Calculated properties

- 4H-SiC (space group P63mc), Si on C's site next to Si on C's site, 4H polytype, charge 0, Cs symmetry: DFT-r2SCAN interatomic distance d_Si–Si from the defect Si, averaged over 4 adjacent Si atoms 2.148 Å, net μ_spin 0 μB